Calculated properties

We ran DFT-LDA on Cu3Au5In (space group Imm2) (remark: doubtful: it includes the strain energy of another functional's geometry) and found that its alloy formation enthalpy from the I4/mmm parent compounds Cu$_{8}$In and Au$_{8}$In is -6.360 meV atom⁻¹.